Task: estimate the DFT-r2SCAN result for HfN (hafnium nitride) (space group P63/mmc) (-2.25% uniaxial strain along [0001]).
Answer: mean lateral strain ε_lat 0.388 %

Q: What does DFT-r2SCAN give for K2FeRuO6 (space group R3m) (-1.5% uniaxial strain along [0001])?
A: The mean lateral strain ε_lat is 0.133 %.

Task: estimate the DFT-r2SCAN result for CuNiYZn (space group R3m) (+2% uniaxial strain along [11-20]).
Answer: mean lateral strain ε_lat -0.673 %

Q: What does r²SCAN+D3(BJ) give for S7TaTeW3 (space group P3m1) (+3% uniaxial strain along [11-20])?
A: The mean lateral strain ε_lat is -0.579 %.